Simulation summary

When an In atom (neighbours O at 2.12, 2.21, 2.22, 2.25 and 2.46 Å; H at 1.79 Å; nearest metal Ga at 3.09 Å; 1.79 Å from the defect) at an O vacancy holding two H (charge 0; as two H on metals; the missing O was bonded to 2 In, 1 Ga and 1 Zn; nearest metals Ga at 1.8 Å, In at 2.2 Å, In at 2.3 Å, Zn at 2.3 Å and In at 3.6 Å) in amorphous InGaZnO4 (cooled at 270 K/ps) is calculated with r2SCAN (remark: such values missed their lab check, which had only other elements; a learned potential made the glass), the quadrupole coupling C_Q of ¹¹⁵In is -347 MHz and the field-gradient asymmetry η is 0.40.